[HSEsol] tantalum niobium vanadium oxide (Ta2NbVO10) (Pm): calculated band gap = 2.76 eV